Relaxed structures from a DFT study of the N vacancy at the threading edge (a-type) dislocation in GaN (P63mc)

They can include metastable forms and reference structures, such as a clean host or a free molecule. Learned potentials proposed many of the starting structures, and made any amorphous part.

The defect in the dipole's cell (Ga340N339, net moment 1 μB), relaxed in r2SCAN:
679
Lattice="27.1075 0 -0.0001 1.6682 27.6389 -0.0003 0 0 10.3674" pbc="T T T"
Ga 19.482 0.178 0.004
Ga 22.836 0.219 0.003
Ga 16.125 0.271 0.004
Ga 26.24 0.382 0.002
Ga 12.718 0.48 0.003
Ga 2.542 0.556 0.001
Ga 5.943 0.696 0.001
Ga 9.315 0.668 0.002
Ga 17.842 2.929 0
Ga 21.154 2.902 0
Ga 14.501 3.052 -0.001
Ga 7.635 3.459 0
Ga 10.707 17.378 -0.001
Ga 26.861 19.942 0
Ga 15.449 19.962 0.001
Ga 2.868 20.086 0
Ga 12.346 20.101 0.001
Ga 6.027 20.167 0
Ga 9.196 20.173 0
Ga 21.13 22.183 0.049
Ga 14.18 22.764 -0.001
Ga 4.332 22.852 -0.001
Ga 7.615 22.907 -0.001
Ga 10.889 22.878 -0.001
Ga 19.445 25.096 0.009
Ga 22.84 25.073 0.009
Ga 16.006 25.345 0.004
Ga 26.287 25.286 0.004
Ga 2.58 25.46 0.002
Ga 12.62 25.533 0.002
Ga 5.947 25.589 0.001
Ga 9.281 25.618 0.001
Ga 21.156 19.368 0.137
N 18.025 8.422 1.946
N 21.158 8.377 1.945
N 24.295 8.429 1.945
N 14.931 8.562 1.946
N 27.4 8.577 1.943
N 3.315 8.804 1.935
N 11.914 8.778 1.938
N 6.132 9.2 1.886
N 9.095 9.176 1.89
N 19.624 11.169 1.934
N 22.693 11.169 1.934
N 16.587 11.308 1.938
N 25.734 11.311 1.936
N 1.621 11.543 1.936
N 13.598 11.532 1.938
N 4.557 11.835 1.921
N 10.667 11.819 1.923
N 7.617 11.945 1.917
N 21.157 13.902 1.917
N 18.148 14.038 1.928
N 24.168 14.032 1.927
N 15.181 14.294 1.937
N 27.139 14.293 1.935
N 3.014 14.53 1.933
N 12.204 14.525 1.934
N 6.069 14.663 1.932
N 9.158 14.661 1.932
N 19.688 16.71 1.907
N 22.624 16.701 1.906
N 16.771 17.048 1.932
N 25.543 17.035 1.93
N 1.441 17.249 1.937
N 13.771 17.257 1.939
N 4.506 17.386 1.939
N 7.612 17.434 1.94
N 10.715 17.39 1.94
N 23.727 19.745 1.929
N 18.58 19.76 1.932
N 26.822 19.941 1.942
N 15.488 19.964 1.945
N 2.855 20.083 1.946
N 12.359 20.102 1.948
N 6.024 20.164 1.947
N 9.199 20.171 1.948
N 16.13 0.243 1.972
N 19.483 0.156 1.972
N 22.833 0.191 1.97
N 26.237 0.344 1.966
N 12.723 0.447 1.97
N 2.539 0.52 1.966
N 9.317 0.644 1.973
N 5.943 0.672 1.972
N 17.842 2.909 1.964
N 21.152 2.881 1.963
N 24.482 2.942 1.962
N 14.503 3.027 1.966
N 0.751 3.085 1.963
N 11.099 3.233 1.97
N 4.17 3.275 1.968
N 7.636 3.447 1.983
N 19.528 5.62 1.956
N 22.786 5.627 1.956
N 16.266 5.692 1.959
N 26.067 5.715 1.957
N 12.966 5.846 1.963
N 2.286 5.88 1.961
N 9.562 6.121 1.975
N 5.703 6.154 1.972
N 21.139 22.227 2.034
N 17.551 22.533 1.969
N 24.743 22.503 1.967
N 14.186 22.742 1.961
N 28.122 22.696 1.958
N 4.33 22.831 1.957
N 7.614 22.89 1.957
N 10.89 22.861 1.958
N 19.447 25.079 1.982
N 22.841 25.055 1.982
N 26.284 25.247 1.968
N 16.011 25.309 1.97
N 2.577 25.426 1.963
N 12.624 25.506 1.966
N 5.945 25.563 1.964
N 9.282 25.596 1.965
Ga 19.919 18.529 2.511
Ga 22.39 18.516 2.511
Ga 19.491 2.01 2.594
Ga 22.825 2.042 2.593
Ga 16.152 2.097 2.594
Ga 26.199 2.182 2.594
Ga 12.762 2.293 2.596
Ga 2.497 2.36 2.595
Ga 5.928 2.533 2.599
Ga 9.336 2.506 2.599
Ga 21.157 4.725 2.591
Ga 17.88 4.754 2.591
Ga 24.445 4.784 2.59
Ga 0.661 4.921 2.591
Ga 14.581 4.87 2.592
Ga 4.056 5.114 2.595
Ga 11.206 5.075 2.597
Ga 7.646 5.314 2.635
Ga 16.43 7.532 2.592
Ga 19.577 7.46 2.591
Ga 22.742 7.467 2.59
Ga 25.897 7.553 2.591
Ga 1.899 7.703 2.591
Ga 13.332 7.675 2.593
Ga 4.909 7.916 2.591
Ga 10.319 7.89 2.593
Ga 21.158 10.21 2.588
Ga 18.067 10.257 2.589
Ga 24.253 10.263 2.589
Ga 15.022 10.405 2.59
Ga 27.305 10.417 2.588
Ga 3.192 10.645 2.585
Ga 12.031 10.624 2.587
Ga 6.111 10.989 2.585
Ga 9.113 10.972 2.586
Ga 19.619 12.99 2.583
Ga 22.695 12.989 2.583
Ga 16.593 13.144 2.585
Ga 25.726 13.145 2.584
Ga 1.598 13.388 2.584
Ga 13.618 13.38 2.585
Ga 4.574 13.647 2.587
Ga 10.647 13.634 2.588
Ga 7.613 13.745 2.587
Ga 21.154 15.697 2.572
Ga 18.14 15.861 2.58
Ga 24.172 15.854 2.579
Ga 15.202 16.142 2.584
Ga 27.116 16.138 2.583
Ga 3.011 16.358 2.588
Ga 12.206 16.355 2.588
Ga 6.07 16.482 2.589
Ga 9.153 16.481 2.589
Ga 16.947 18.884 2.582
Ga 25.361 18.867 2.581
Ga 1.331 19.081 2.585
Ga 13.878 19.091 2.587
Ga 4.461 19.215 2.588
Ga 10.76 19.22 2.589
Ga 7.613 19.262 2.588
Ga 19.175 21.529 2.604
Ga 23.119 21.509 2.605
Ga 15.795 21.78 2.587
Ga 26.505 21.752 2.586
Ga 2.711 21.909 2.587
Ga 12.502 21.931 2.588
Ga 5.986 21.995 2.588
Ga 9.243 22.003 2.589
Ga 21.141 24.139 2.595
Ga 24.616 24.336 2.593
Ga 17.671 24.371 2.593
Ga 28.029 24.524 2.591
Ga 14.271 24.578 2.592
Ga 4.29 24.665 2.59
Ga 7.618 24.728 2.591
Ga 10.931 24.699 2.591
Ga 22.828 26.926 2.595
Ga 19.463 26.951 2.595
Ga 26.237 27.086 2.595
Ga 16.054 27.155 2.595
Ga 2.539 27.261 2.594
Ga 5.935 27.408 2.593
Ga 9.291 27.445 2.594
Ga 12.652 27.353 2.594
Ga 7.606 8.461 2.716
N 19.701 18.483 4.445
N 22.609 18.468 4.443
N 21.158 4.741 4.549
N 24.443 4.804 4.548
N 0.656 4.943 4.55
N 16.438 7.528 4.537
N 19.579 7.461 4.538
N 22.74 7.47 4.537
N 25.89 7.551 4.535
N 1.879 7.692 4.53
N 13.35 7.662 4.533
N 4.872 7.889 4.52
N 10.352 7.862 4.524
N 7.604 8.164 4.509
N 18.062 10.246 4.531
N 21.158 10.203 4.53
N 24.257 10.254 4.53
N 15.014 10.384 4.531
N 27.313 10.398 4.529
N 3.201 10.624 4.526
N 12.021 10.601 4.528
N 6.125 10.946 4.503
N 9.097 10.927 4.505
N 19.614 12.979 4.52
N 22.699 12.979 4.519
N 16.574 13.118 4.524
N 25.745 13.12 4.523
N 1.617 13.363 4.527
N 13.6 13.353 4.529
N 4.59 13.623 4.52
N 10.63 13.609 4.522
N 7.613 13.724 4.517
N 21.153 15.697 4.502
N 18.111 15.827 4.511
N 24.202 15.819 4.51
N 15.182 16.113 4.528
N 27.136 16.11 4.526
N 3.025 16.339 4.529
N 12.191 16.334 4.53
N 6.076 16.469 4.528
N 9.147 16.467 4.529
N 25.431 18.85 4.519
N 16.879 18.866 4.522
N 1.355 19.069 4.533
N 13.854 19.077 4.535
N 4.469 19.21 4.537
N 10.752 19.213 4.538
N 7.613 19.259 4.538
N 2.708 21.923 4.549
N 5.986 22.006 4.548
N 9.244 22.013 4.548
N 19.491 2.034 4.559
N 16.149 2.124 4.559
N 22.829 2.07 4.556
N 26.201 2.215 4.555
N 12.759 2.324 4.561
N 2.498 2.394 4.559
N 9.333 2.53 4.57
N 5.929 2.557 4.569
N 17.883 4.769 4.55
N 14.585 4.889 4.552
N 4.051 5.14 4.559
N 11.209 5.099 4.561
N 7.642 5.326 4.594
N 19.196 21.533 4.579
N 23.091 21.51 4.579
N 15.802 21.792 4.556
N 26.496 21.766 4.554
N 12.505 21.941 4.551
N 21.139 24.184 4.576
N 17.671 24.407 4.563
N 24.612 24.372 4.561
N 14.27 24.605 4.558
N 28.028 24.557 4.555
N 4.292 24.691 4.554
N 7.619 24.749 4.554
N 10.931 24.72 4.555
N 19.457 26.984 4.566
N 22.831 26.959 4.566
N 26.239 27.122 4.559
N 16.048 27.189 4.562
N 2.541 27.297 4.557
N 5.938 27.437 4.559
N 12.647 27.382 4.561
N 9.291 27.469 4.561
Ga 19.482 0.185 5.188
Ga 22.839 0.227 5.187
Ga 16.122 0.278 5.188
Ga 26.24 0.381 5.186
Ga 12.718 0.48 5.186
Ga 2.542 0.555 5.185
Ga 5.943 0.695 5.185
Ga 9.315 0.668 5.185
Ga 17.841 2.932 5.184
Ga 21.154 2.904 5.183
Ga 24.484 2.97 5.182
Ga 0.751 3.117 5.182
Ga 14.5 3.054 5.183
Ga 4.17 3.31 5.181
Ga 11.096 3.265 5.182
Ga 7.635 3.458 5.184
Ga 19.53 5.63 5.18
Ga 22.786 5.64 5.179
Ga 16.271 5.702 5.179
Ga 26.063 5.728 5.177
Ga 2.279 5.893 5.172
Ga 12.971 5.856 5.174
Ga 9.559 6.145 5.171
Ga 5.705 6.184 5.169
Ga 18.026 8.416 5.181
Ga 21.158 8.375 5.18
Ga 24.295 8.425 5.179
Ga 14.934 8.547 5.181
Ga 27.396 8.563 5.179
Ga 3.306 8.782 5.178
Ga 11.921 8.754 5.18
Ga 6.162 9.144 5.157
Ga 9.061 9.118 5.159
Ga 19.621 11.159 5.179
Ga 22.696 11.16 5.178
Ga 16.576 11.288 5.179
Ga 25.745 11.292 5.178
Ga 1.631 11.52 5.176
Ga 13.587 11.507 5.178
Ga 4.577 11.807 5.173
Ga 10.646 11.789 5.174
Ga 7.616 11.92 5.172
Ga 21.156 13.898 5.176
Ga 18.131 14.011 5.177
Ga 24.186 14.006 5.176
Ga 15.162 14.266 5.176
Ga 27.158 14.266 5.175
Ga 3.032 14.508 5.178
Ga 12.186 14.501 5.179
Ga 6.076 14.647 5.178
Ga 9.15 14.645 5.179
Ga 19.662 16.683 5.162
Ga 22.651 16.673 5.162
Ga 16.748 17.021 5.176
Ga 25.566 17.009 5.175
Ga 1.455 17.231 5.18
Ga 13.757 17.236 5.181
Ga 4.514 17.376 5.182
Ga 7.612 17.426 5.181
Ga 10.707 17.378 5.182
Ga 23.841 19.733 5.173
Ga 18.468 19.751 5.175
Ga 26.857 19.94 5.179
Ga 15.453 19.96 5.181
Ga 2.866 20.085 5.181
Ga 12.349 20.101 5.182
Ga 6.027 20.167 5.182
Ga 9.197 20.173 5.182
Ga 21.129 22.33 5.243
Ga 24.738 22.538 5.194
Ga 17.552 22.569 5.195
Ga 28.12 22.722 5.184
Ga 14.187 22.764 5.185
Ga 4.33 22.851 5.183
Ga 7.615 22.907 5.183
Ga 10.891 22.877 5.183
Ga 19.437 25.124 5.198
Ga 22.848 25.101 5.197
Ga 16.007 25.344 5.189
Ga 26.285 25.285 5.189
Ga 2.579 25.459 5.186
Ga 12.621 25.532 5.186
Ga 5.947 25.589 5.184
Ga 9.282 25.618 5.185
Ga 21.159 19.163 5.353
N 26.238 0.346 7.149
N 2.539 0.521 7.15
N 17.842 2.911 7.148
N 21.153 2.884 7.147
N 24.482 2.944 7.146
N 14.502 3.029 7.15
N 0.751 3.086 7.146
N 19.528 5.621 7.14
N 22.786 5.629 7.139
N 16.266 5.693 7.142
N 26.067 5.716 7.141
N 12.965 5.846 7.147
N 2.286 5.88 7.145
N 18.025 8.424 7.129
N 21.158 8.379 7.129
N 24.295 8.43 7.128
N 14.931 8.562 7.129
N 27.4 8.576 7.127
N 3.315 8.803 7.118
N 11.913 8.777 7.122
N 6.133 9.199 7.069
N 9.094 9.176 7.073
N 19.625 11.174 7.118
N 22.691 11.174 7.118
N 16.586 11.307 7.121
N 25.736 11.309 7.12
N 1.622 11.541 7.119
N 13.597 11.53 7.121
N 4.558 11.834 7.104
N 10.667 11.818 7.106
N 7.617 11.944 7.101
N 21.157 13.92 7.104
N 18.144 14.035 7.11
N 24.173 14.028 7.109
N 15.177 14.289 7.12
N 27.144 14.287 7.118
N 3.017 14.528 7.116
N 12.202 14.523 7.118
N 6.069 14.662 7.115
N 9.158 14.66 7.116
N 19.674 16.726 7.087
N 22.64 16.714 7.085
N 16.753 17.041 7.118
N 25.563 17.027 7.116
N 1.451 17.248 7.121
N 13.761 17.255 7.123
N 4.51 17.386 7.123
N 7.612 17.434 7.123
N 10.71 17.39 7.124
N 21.161 19.486 7.129
N 23.888 19.749 7.104
N 18.424 19.77 7.107
N 15.426 19.974 7.122
N 26.885 19.95 7.12
N 2.877 20.087 7.127
N 12.337 20.106 7.129
N 6.03 20.165 7.13
N 9.194 20.173 7.13
N 24.747 22.51 7.148
N 14.18 22.747 7.144
N 28.128 22.701 7.141
N 4.332 22.834 7.14
N 7.614 22.892 7.14
N 10.887 22.864 7.141
N 2.579 25.428 7.147
N 12.622 25.508 7.15
N 5.945 25.565 7.147
N 9.281 25.597 7.149
N 16.127 0.249 7.156
N 19.483 0.16 7.156
N 22.835 0.197 7.154
N 12.722 0.449 7.153
N 9.316 0.645 7.156
N 5.943 0.673 7.155
N 11.098 3.234 7.154
N 4.17 3.275 7.152
N 7.636 3.447 7.166
N 9.561 6.121 7.158
N 5.703 6.154 7.156
N 21.133 22.303 7.192
N 17.545 22.543 7.15
N 19.442 25.096 7.17
N 22.845 25.071 7.169
N 16.009 25.313 7.154
N 26.285 25.25 7.152
Ga 19.491 2.012 7.778
Ga 22.826 2.045 7.777
Ga 16.151 2.1 7.778
Ga 26.2 2.183 7.777
Ga 12.762 2.295 7.78
Ga 2.497 2.361 7.779
Ga 5.928 2.533 7.782
Ga 9.336 2.507 7.783
Ga 21.157 4.727 7.775
Ga 17.88 4.755 7.775
Ga 24.445 4.785 7.774
Ga 0.661 4.921 7.774
Ga 14.581 4.872 7.775
Ga 4.056 5.114 7.779
Ga 11.206 5.075 7.78
Ga 7.646 5.314 7.819
Ga 16.431 7.533 7.776
Ga 19.577 7.461 7.774
Ga 22.742 7.468 7.774
Ga 25.897 7.553 7.774
Ga 1.899 7.703 7.775
Ga 13.332 7.675 7.777
Ga 4.909 7.915 7.775
Ga 10.319 7.89 7.777
Ga 21.158 10.212 7.772
Ga 18.068 10.259 7.773
Ga 24.252 10.265 7.772
Ga 15.021 10.404 7.774
Ga 27.305 10.416 7.772
Ga 3.193 10.643 7.769
Ga 12.031 10.622 7.77
Ga 6.111 10.988 7.768
Ga 9.113 10.971 7.77
Ga 19.622 12.996 7.767
Ga 22.692 12.996 7.767
Ga 16.591 13.141 7.77
Ga 25.729 13.141 7.769
Ga 1.602 13.384 7.768
Ga 13.615 13.376 7.769
Ga 4.576 13.645 7.771
Ga 10.645 13.633 7.772
Ga 7.613 13.744 7.771
Ga 21.154 15.726 7.753
Ga 24.183 15.845 7.761
Ga 18.132 15.855 7.762
Ga 15.19 16.134 7.769
Ga 27.129 16.129 7.768
Ga 3.017 16.355 7.771
Ga 12.199 16.352 7.772
Ga 6.072 16.481 7.772
Ga 9.151 16.48 7.773
Ga 19.712 18.524 7.782
Ga 22.599 18.507 7.781
Ga 16.857 18.886 7.77
Ga 25.454 18.867 7.769
Ga 1.367 19.081 7.772
Ga 13.843 19.091 7.773
Ga 4.472 19.215 7.772
Ga 10.748 19.22 7.773
Ga 7.613 19.262 7.773
Ga 19.185 21.495 7.758
Ga 23.105 21.467 7.757
Ga 15.79 21.781 7.766
Ga 26.509 21.752 7.764
Ga 2.715 21.911 7.769
Ga 12.498 21.933 7.77
Ga 5.987 21.996 7.771
Ga 9.241 22.004 7.772
Ga 21.139 24.157 7.8
Ga 24.614 24.336 7.779
Ga 17.67 24.373 7.779
Ga 28.03 24.527 7.775
Ga 14.27 24.581 7.776
Ga 4.291 24.667 7.774
Ga 7.618 24.729 7.775
Ga 10.93 24.701 7.775
Ga 22.83 26.933 7.782
Ga 19.46 26.959 7.782
Ga 26.237 27.088 7.778
Ga 16.052 27.157 7.779
Ga 2.539 27.262 7.777
Ga 5.935 27.409 7.777
Ga 9.291 27.446 7.777
Ga 12.651 27.355 7.778
Ga 7.606 8.46 7.9
N 19.491 2.029 9.743
N 16.15 2.12 9.744
N 22.827 2.066 9.741
N 26.201 2.215 9.738
N 12.759 2.325 9.745
N 2.498 2.394 9.743
N 21.158 4.739 9.733
N 17.883 4.767 9.734
N 24.443 4.802 9.732
N 0.655 4.943 9.733
N 14.586 4.887 9.736
N 4.05 5.14 9.743
N 11.209 5.099 9.745
N 16.438 7.527 9.721
N 19.579 7.46 9.722
N 22.74 7.469 9.721
N 25.889 7.551 9.719
N 1.879 7.692 9.714
N 13.35 7.661 9.717
N 4.872 7.889 9.704
N 10.352 7.862 9.707
N 7.604 8.164 9.693
N 18.062 10.245 9.714
N 21.158 10.202 9.713
N 24.257 10.252 9.713
N 15.013 10.383 9.715
N 27.313 10.398 9.713
N 3.201 10.624 9.709
N 12.021 10.6 9.712
N 6.125 10.946 9.686
N 9.097 10.926 9.689
N 19.613 12.976 9.703
N 22.7 12.976 9.702
N 16.574 13.117 9.709
N 25.745 13.12 9.707
N 1.617 13.363 9.711
N 13.599 13.353 9.713
N 4.59 13.623 9.704
N 10.63 13.609 9.706
N 7.613 13.724 9.701
N 21.153 15.69 9.679
N 18.115 15.824 9.693
N 24.197 15.818 9.692
N 15.182 16.111 9.713
N 27.135 16.109 9.711
N 3.026 16.338 9.713
N 12.19 16.334 9.714
N 6.076 16.468 9.712
N 9.147 16.466 9.713
N 19.702 18.466 9.695
N 22.602 18.454 9.694
N 25.439 18.848 9.715
N 16.869 18.864 9.717
N 1.36 19.069 9.722
N 13.849 19.077 9.723
N 4.471 19.21 9.722
N 10.75 19.213 9.723
N 7.613 19.259 9.722
N 19.114 21.533 9.728
N 23.177 21.51 9.723
N 15.782 21.792 9.737
N 26.517 21.766 9.735
N 2.714 21.923 9.732
N 12.499 21.941 9.734
N 5.988 22.006 9.731
N 9.242 22.013 9.732
N 17.663 24.408 9.75
N 24.62 24.374 9.748
N 14.267 24.606 9.742
N 28.031 24.558 9.74
N 4.293 24.692 9.738
N 7.619 24.749 9.738
N 10.93 24.721 9.739
N 26.24 27.124 9.742
N 16.047 27.19 9.746
N 2.542 27.298 9.741
N 5.938 27.437 9.743
N 12.647 27.383 9.745
N 9.291 27.47 9.744
N 9.333 2.53 9.753
N 5.929 2.557 9.753
N 7.641 5.326 9.777
N 21.139 24.119 9.784
N 22.827 26.944 9.753
N 19.461 26.969 9.754
Ga 6.162 9.143 10.341
Ga 9.061 9.118 10.343
Ga 23.841 19.741 10.348
Ga 24.483 2.968 10.366
Ga 0.751 3.117 10.365
Ga 4.17 3.31 10.365
Ga 11.096 3.265 10.366
Ga 19.53 5.629 10.364
Ga 22.785 5.638 10.363
Ga 16.271 5.7 10.362
Ga 26.063 5.727 10.36
Ga 2.279 5.893 10.355
Ga 12.972 5.855 10.358
Ga 9.559 6.145 10.354
Ga 5.705 6.184 10.353
Ga 18.026 8.415 10.364
Ga 21.158 8.374 10.363
Ga 24.295 8.424 10.363
Ga 14.934 8.546 10.365
Ga 27.396 8.563 10.363
Ga 3.306 8.782 10.362
Ga 11.921 8.754 10.364
Ga 19.62 11.158 10.362
Ga 22.696 11.159 10.362
Ga 16.576 11.288 10.363
Ga 25.745 11.292 10.362
Ga 1.631 11.519 10.36
Ga 13.587 11.506 10.361
Ga 4.577 11.806 10.357
Ga 10.646 11.789 10.358
Ga 7.616 11.92 10.356
Ga 21.156 13.895 10.354
Ga 18.131 14.012 10.36
Ga 24.185 14.007 10.36
Ga 15.162 14.265 10.36
Ga 27.158 14.265 10.36
Ga 3.032 14.507 10.362
Ga 12.186 14.5 10.363
Ga 6.076 14.647 10.362
Ga 9.15 14.644 10.363
Ga 19.673 16.679 10.357
Ga 22.639 16.67 10.357
Ga 16.753 17.017 10.358
Ga 25.56 17.005 10.357
Ga 1.454 17.229 10.364
Ga 13.758 17.235 10.365
Ga 4.514 17.375 10.366
Ga 7.612 17.426 10.366
Ga 18.467 19.758 10.35
Ga 24.758 22.535 10.359
Ga 17.533 22.565 10.361
Ga 28.127 22.723 10.365
